Simulation summary

Task: estimate the transition-state theory on optB88-vdW//r2SCAN+rVV10 (no better than guessing on published processes) result for the initial uptake of Si2Cl6 after the inhibitor (dimethylamino)trimethylsilane (100 Pa; a layer with a one-molecule gap in each cell wherever it stays) on bare W(110) versus amorphous Si3N4 with 4.3 NH2 and 4.3 NH per nm² (precursor at 10 Pa) (remark: r2SCAN+rVV10 missed its lab check on sticking probabilities; first steps on ideal surfaces, not a film's selectivity; one patch of a glass that a learned potential made; the slab has a lower form; this approach missed its lab check on selectivity; uptake on W(110) may be too high).
Answer: log10 of the uptake rate on W(110) over that on Si3N4 (250 °C) 0.9, log10 of the uptake rate on W(110) over that on Si3N4 (400 °C) 2.1 and log10 of the uptake rate on W(110) over that on Si3N4 (550 °C) 1.0